compound	space group	system	theory	remark	result	experiment
C3Ta2Ti	C2/m	nitrogen on the carbon site (next to 6 Ta), -0.75% (11-20) biaxial strain ({110} of the parent cubic lattice), 1 out of 12 replaced	PBE	-	density of states within about 0.4 eV of the Fermi level 0.322 states/eV per atom	-
(1 1 0) AlAs3Ga2 surface	Cmc2_1	11.8 Å thin film	LDA	-	electron affinity 4.09 eV	-
CdHgSSe	R3m	(11-20) surface, 8.4 Å film	LDA	-	surface energy 0.36 J/m2	-
B2 FeTi	-	neutral titanium vacancy, 32-site supercell	PBEsol	-	density of states within about 0.4 eV of the Fermi level 0.508 states/eV per atom	-
CdHgNaSc	P4mm	neutral scandium on the cadmium site, 32-site supercell	PBE	-	density of states within about 0.4 eV of the Fermi level 0.748 states/eV per atom	-
(1 1 0) L10 FeNi surface	-	3.5 Å thin film	r2SCAN	-	net moment 1.91 μB/atom	-
1T-titanium diselenide	-	2D sheet, number of layers: 3	LDA	-	work function 5.64 eV	-
(1 1 1) copper surface	Fm-3m	8.2 Å thin film	PBE	-	surface energy 1.29 J/m2	Cu (Fm-3m): mean surface energy = 1.78 J/m²
Br12Cs4Pb3Sn	Im-3m	-	r2SCAN	-	density 4.486 g/cm³; mean distance to the nearest neighbour 3.189 Å; lattice constant a 11.82 Å; mean distance from Pb to its 6 nearest neighbours 2.966 Å; mean distance from Sn to its 6 nearest neighbours 2.923 Å	-
C11b CuHf2	-	biaxially strained by -1% in the (001) plane	PBEsol	-	density of states within about 0.4 eV of the Fermi level 0.578 states/eV per atom	-
B2 AlRu	Pm-3m	Ag substituting for Ru, 1 in 16	r²SCAN+rVV10	doubtful	density of states within about 0.4 eV of the Fermi level 0.612 states/eV per atom	-
Hf2CoNi3Si4	Cm	(010) surface, 3.7 Å film	r2SCAN	doubtful: it includes the strain energy of another functional's geometry	surface energy 2.25 J/m2	-
MgZnO2	P3m1	(11-20) surface, 4.9 Å film	PBEsol	-	mean distance to the nearest neighbour 1.908 Å; distance between the film's outermost nuclei 3.296 Å; shortest distance between two atoms 1.868 Å	-
Mo3ReS7Te	P3m1	neutral rhenium on the molybdenum site (site 1 of 3), supercell size: 36 atoms, reference: pure elements	rVV10	-	defect formation energy 1.81 eV	-
KLaO6Zr2	P4/mmm	-	PBEsol	-	calculated band gap 2.88 eV	-
ordered Sc0.625In0.375N	Cmm2	-	PBEsol	-	volume 11.7 Å³/atom	-